Simulation summary

1. CSi<sub>7</sub> (#146): PBEsol density of states within about 0.4 eV of the Fermi level 0.164 states/eV per atom
2. TiAl (P-6m2), neutral N interstitial, 36-atom cell: r2SCAN density of states within about 0.4 eV of the Fermi level 0.901 states/eV per atom